formula; space group; system; theory; remark; result
MgZr2As2; P4/mbm, tetragonal; Ti_{Zr} defect, 1 of 12 replaced; hybrid DFT (HSE06); -; substitution energy 0.58 eV
InGa4BP6; P1, triclinic; V_{Ga}^{0} defect (site 2 of 4), 24-atom cell, μ_i = μ_i(pure element); DFT (LDA); doubtful: it includes the strain energy of another functional's geometry; formation energy 3.69 eV